Computed values

CeCmBr6 [Amm2] / r2SCAN+rVV10 / number of 5d electrons per cerium atom in filled states: 1.6 / number of 4f electrons per cerium atom in filled states: 1.2 / DOS-weighted average of E − E_VBM over occupied Ce 4f states: -0.25 eV / Cm 6d PDOS per atom integrated over occupied states: 1.7 / Cm 5f PDOS per atom integrated over occupied states: 7.1 / center of gravity of occupied Cm 5f states relative to the valence band edge Ev: -3.62 eV
La2InF2 [I4/mmm] / r²SCAN / number of 5d electrons per lanthanum atom in filled states: 1.6 / barycentre of the filled part of the La 5d band referenced to the Fermi energy: -2.93 eV / number of 4f electrons per lanthanum atom in filled states: 0.2 / barycentre of the filled part of the La 4f band referenced to the Fermi energy: -2.59 eV / number of 5s electrons per indium atom in filled states: 1.2 / barycentre of the filled part of the In 5s band referenced to the Fermi energy: -5.27 eV
Cr3SiB4 [Pmmm] / r²SCAN / number of 3d electrons per chromium atom in filled states: 5.3 / barycentre of the filled part of the Cr 3d band referenced to the Fermi energy: -2.86 eV / number of 3p electrons per silicon atom in filled states: 2.6 / barycentre of the filled part of the Si 3p band referenced to the Fermi energy: -5.65 eV / number of 2p electrons per boron atom in filled states: 2.6 / barycentre of the filled part of the B 2p band referenced to the Fermi energy: -6.27 eV
Pd2Pt3Cu4 [C2/m] / r²SCAN / number of 4d electrons per palladium atom in filled states: 9.4 / barycentre of the filled part of the Pd 4d band referenced to the Fermi energy: -2.77 eV / number of 5d electrons per platinum atom in filled states: 9.1 / barycentre of the filled part of the Pt 5d band referenced to the Fermi energy: -3.04 eV / number of 3d electrons per copper atom in filled states: 9.7 / barycentre of the filled part of the Cu 3d band referenced to the Fermi energy: -2.26 eV
Nd2Ti3O8Cl2 [Pbcn] / r²SCAN / number of 3p electrons per chlorine atom in filled states: 5.4 / DOS-weighted average of E − E_VBM over occupied Cl 3p states: -1.47 eV
KBiSn2F8 [P2/m] / r2SCAN+rVV10 / number of 5s electrons per tin atom in filled states: 1.7 / DOS-weighted average of E − E_VBM over occupied Sn 5s states: -3.67 eV / number of 5p electrons per tin atom in filled states: 0.9 / DOS-weighted average of E − E_VBM over occupied Sn 5p states: -4.26 eV / number of 2p electrons per fluorine atom in filled states: 5.6 / DOS-weighted average of E − E_VBM over occupied F 2p states: -4.36 eV
La4HfN5 [I4] / r²SCAN / number of 2p electrons per nitrogen atom in filled states: 4.0 / barycentre of the filled part of the N 2p band referenced to the Fermi energy: -2.95 eV
MnAu5Al2 [Pbam] / r²SCAN / number of 3d electrons per manganese atom in filled states: 5.5 / barycentre of the filled part of the Mn 3d band referenced to the Fermi energy: -3.45 eV / number of 5d electrons per gold atom in filled states: 9.7 / barycentre of the filled part of the Au 5d band referenced to the Fermi energy: -5.27 eV / number of 3p electrons per aluminum atom in filled states: 2.5 / barycentre of the filled part of the Al 3p band referenced to the Fermi energy: -4.50 eV
Sc2Zr3C4 [C2/m] / r²SCAN / number of 3d electrons per scandium atom in filled states: 1.7 / number of 4d electrons per zirconium atom in filled states: 2.8 / number of 2p electrons per carbon atom in filled states: 3.4 / barycentre of the filled part of the C 2p band referenced to the Fermi energy: -2.29 eV
AgInS2 [R3m] / r²SCAN / number of 4d electrons per silver atom in filled states: 9.9 / DOS-weighted average of E − E_VBM over occupied Ag 4d states: -2.91 eV / number of 5s electrons per indium atom in filled states: 0.9 / DOS-weighted average of E − E_VBM over occupied In 5s states: -6.08 eV / number of 5p electrons per indium atom in filled states: 1.6 / number of 3p electrons per sulfur atom in filled states: 4.8
Cs6OsP4 [P6_3mc] / r2SCAN+rVV10 / number of 5p electrons per cesium atom in filled states: 5.9 / barycentre of the filled part of the Cs 5p band referenced to the Fermi energy: -10.25 eV / number of 5d electrons per osmium atom in filled states: 6.8 / barycentre of the filled part of the Os 5d band referenced to the Fermi energy: -3.93 eV / number of 3p electrons per phosphorus atom in filled states: 4.2 / barycentre of the filled part of the P 3p band referenced to the Fermi energy: -2.31 eV
Al4SnSe7 [Pc] / r2SCAN+rVV10 / number of 3p electrons per aluminum atom in filled states: 1.7 / number of 5s electrons per tin atom in filled states: 1.9 / DOS-weighted average of E − E_VBM over occupied Sn 5s states: -5.00 eV / number of 5p electrons per tin atom in filled states: 1.7 / number of 4p electrons per selenium atom in filled states: 4.6 / DOS-weighted average of E − E_VBM over occupied Se 4p states: -2.24 eV
La3Ag2Zn2 [Immm] / r²SCAN / number of 5d electrons per lanthanum atom in filled states: 2.5 / barycentre of the filled part of the La 5d band referenced to the Fermi energy: -1.58 eV / number of 4f electrons per lanthanum atom in filled states: 0.1 / barycentre of the filled part of the La 4f band referenced to the Fermi energy: -1.37 eV / number of 4d electrons per silver atom in filled states: 9.7 / barycentre of the filled part of the Ag 4d band referenced to the Fermi energy: -5.15 eV
PdSe2S2 [P-1] / r²SCAN / number of 4d electrons per palladium atom in filled states: 8.9 / barycentre of the filled part of the Pd 4d band referenced to the Fermi energy: -3.74 eV / number of 4p electrons per selenium atom in filled states: 4.1 / barycentre of the filled part of the Se 4p band referenced to the Fermi energy: -3.80 eV / number of 3p electrons per sulfur atom in filled states: 4.2 / barycentre of the filled part of the S 3p band referenced to the Fermi energy: -4.20 eV
CeCoSb2 [P4/nmm] / r²SCAN / number of 5s electrons per antimony atom in filled states: 1.6 / barycentre of the filled part of the Sb 5s band referenced to the Fermi energy: -9.54 eV / number of 5p electrons per antimony atom in filled states: 3.4 / barycentre of the filled part of the Sb 5p band referenced to the Fermi energy: -3.01 eV
C16H14N2O [P-1] / r2SCAN+rVV10 / number of 2p electrons per carbon atom in filled states: 2.8 / DOS-weighted average of E − E_VBM over occupied C 2p states: -5.48 eV / number of 1s electrons per hydrogen atom in filled states: 0.7 / DOS-weighted average of E − E_VBM over occupied H 1s states: -6.37 eV / number of 2p electrons per oxygen atom in filled states: 4.6 / DOS-weighted average of E − E_VBM over occupied O 2p states: -4.19 eV